First-principles data

Compound & System & Theory & Remark & IR intensity per cell with the field normal to the surface [km/mol] \\
\hline
α-cristobalite SiO2(101) with a single-silanol density of 4.9 nm⁻² & band of the Zn-C stretch of CH2 bonded to C and Zn (one mode per cell) at the reacting site after the step O-SiMe3* + ZnEt2 → O-ZnEt* + SiMe3Et (earlier: SiMe3(NMe2) binds at O-H and loses NMe2 as HNMe2), 1.6 nm² per periodic cell & rev-vdW-DF2 & not checked against measurements; the product may have lower forms; less sure, as it couples to atoms that were held & 6.8 \\